Computed values

Task: estimate the r²SCAN+rVV10 result for the reaction Si-H + H2O → Si-OH + H2 of one molecule with one Si-H bond in Si$_{36}$N$_{22}$C$_{28}$H$_{54}$ model of a-SiCN:H at 39 at% H (at one 1.49 Å bond picked for a low transition state, with the attacked Si bonded to 1 H, 2 N and 1 C, and the leaving H to 1 Si, with the molecule beside it, before it reacts) (remark: the glass is a bond-switching model).
Answer: Bader atomic charge Q of the attacked silicon centre 2.89 e, partial charge (Bader) on the leaving H -0.68 e, QTAIM charge of the molecule's O atom -1.23 e and Bader charge on the transferred H atom 0.61 e

Q: What does r²SCAN+rVV10 give for the reaction Si-O + HF → Si-F + H-O of one molecule with one Si-O bond in porous organosilicate glass (SiCOH) with two methyl groups to three Si (modelled as Si27C18O45H54) (at one 1.62 Å bond picked as typical, with the attacked Si bonded to 3 O and 1 C, and the leaving O to 2 Si at an angle of 139° to the bond, in the product) (remark: the glass is a bond-switching model)?
A: The Bader atomic charge Q of the attacked silicon centre is 3.15 e, the partial charge (Bader) on the leaving O is -1.46 e, the QTAIM charge of the molecule's F atom is -0.86 e and the Bader charge on the transferred H atom is 0.64 e.